First-principles data

Within harmonic transition-state theory on r2SCAN+rVV10//rev-vdW-DF2, the reaction Si3H8* + Cl* → SiH3SiH2SiH2* + HCl* on Si-terminated ZrSi2(021) (axes c < a < b) (remark: the same calculation in rev-vdW-DF2 missed its lab check on barriers; probably too high; only an estimate, as no saddle converged; further bonds break past the saddle) is found to have a log10 of the backward rate constant in s⁻¹ (300 °C, per site at unit coverages) of 12.4.
Within harmonic transition-state theory on rev-vdW-DF2, cleavage of hydrogen from surface-bound CH2OH, with CHOH and H both staying adsorbed, on TaSi2(10-12) terminated by silicon (remark: this method missed its lab check on barriers; the surface itself rearranges) is found to have a log10 of the backward rate constant in s⁻¹ (300 °C, per site at unit coverages) of 7.3.
Within harmonic transition-state theory on r2SCAN+rVV10//rev-vdW-DF2, the reaction SiI2* → SiI* + I* on Si-terminated IrSi(011) (axes b < a < c) (remark: the same calculation in rev-vdW-DF2 missed its lab check on barriers; an adsorbate has partly split) is found to have a log10 of the backward rate constant in s⁻¹ (300 °C, per site at unit coverages) of 10.4.
Within harmonic transition-state theory on optB88-vdW//rev-vdW-DF2, the reaction Ta(NH2)Br4* → Ta(NH2)Br3* + Br* on N-terminated ε-TaN(10-11) (remark: the same calculation in rev-vdW-DF2 missed its lab check on barriers; no saddle, as the path falls straight to the products; a reactant or product has no intact minimum) is found to have a log10 of the backward rate constant in s⁻¹ (300 °C, per site at unit coverages) of -3.5.